Calculations on v_O^{0} in potassium lutetium double tungstate in C2/c, no. 15 (O-rich growth conditions) with r2SCAN meta-GGA yield an energy of formation of 5.55 eV. With RPBE, we obtain for Zn4Ni3 (0001) in P63/m, no. 176 (slab: large) (remark: relaxed again to a volume 8% larger than its try's) a RPBE-calculated chlorine adsorption energy ΔE_Cl* of -1.10 eV, a RPBE-calculated adsorption energy E_ads for OH of 0.09 eV and an E_ads(Cl) − E_ads(OH) (RPBE) of -1.194 eV. Calculations on half-Heusler lithium zinc phosphide with r2SCAN meta-GGA yield a formation energy of -0.66 eV per atom. Calculations on CdI2-type rhodium ditelluride with r²SCAN+rVV10 yield a calculated band gap of the free-standing monolayer of 0.00 eV.